1. Mg3 Pd2 Rh1 Y3 [P-62m], (10-10) surface plane, film thickness 12.6 Å: PBEsol surface energy σ 1.2 J/m²
2. VCrMnSi [F-43m], (110) surface, 8.0 Å film: PET-OMat-S (machine-learned potential) surface energy σ 2.3 J/m²
3. Au1 Fe1 Sb4 [P21/c], (010) surface plane, film thickness 12.8 Å: MACE-MPA-0 (machine-learned potential) surface energy σ 0.5 J/m²
4. Cu2 In1 Mg1 [Fm-3m], (110) surface plane, film thickness 8.9 Å: r²SCAN+SOC (remark: doubtful: it includes the strain energy of another functional's geometry) surface energy σ 0.9 J/m²
5. Pd5Ag3 [Fmmm], (110) surface, 4.5 Å film: PET-MAD-S 1.6 (machine-learned potential) surface energy σ 1.3 J/m²
6. K1 Li2 Sb1 [Pmmn], (010) surface plane, film thickness 14.0 Å: PET-OMat-S (machine-learned potential) surface energy σ 0.3 J/m²
7. Ca3 N3 W1 [P63/m], (0001) surface plane, film thickness 10.0 Å: PET-MAD-S 1.6 (machine-learned potential) surface energy σ 0.8 J/m²
8. Sc1 Zn4 Zr5 [P4/mmm], (110) surface plane, film thickness 4.6 Å: HSE06 (remark: doubtful: it includes the strain energy of another functional's geometry) surface energy σ 1.7 J/m²
9. Au3InGaSb [P21/m], (100) surface, 7.7 Å film: HSE06 (remark: doubtful: it includes the strain energy of another functional's geometry) surface energy σ 0.6 J/m²
10. silver(II,III) oxide (Ag3O4) [P21/c], (010) surface plane, film thickness 13.8 Å: MACE-MPA-0 (machine-learned potential) surface energy σ 0.7 J/m²
11. ilmenite-type sodium manganese trichloride, (10-11) surface plane, film thickness 21.6 Å: r²SCAN+rVV10 (remark: doubtful: it includes the strain energy of another functional's geometry) surface energy σ 0.4 J/m²
12. Cd1 Se3 Te1 Zn3 [P3m1], (11-20) surface plane, film thickness 6.2 Å: HISS (remark: doubtful: it includes the strain energy of another functional's geometry) surface energy σ 0.3 J/m²
13. cobalt (Co) [P6/mmm], (0001) surface plane, film thickness 6.4 Å: optPBE-vdW surface energy σ 2.8 J/m²; vs measured: Co (Fm-3m): mean surface energy = 1.95 J/m² (solid at melting point)
14. Ag1 Au1 Pd1 Sn1 [F-43m], (110) surface plane, film thickness 18.4 Å: HISS (remark: doubtful: it includes the strain energy of another functional's geometry) surface energy σ 0.8 J/m²
15. Au3 Cu2 Zn3 [P-62m], (10-10) surface plane, film thickness 12.1 Å: r²SCAN+SOC (remark: doubtful: it includes the strain energy of another functional's geometry) surface energy σ 1.1 J/m²
16. Zr4Al [I4/m], (110) surface, 5.0 Å film: MACE-MPA-0 (machine-learned potential) surface energy σ 1.8 J/m²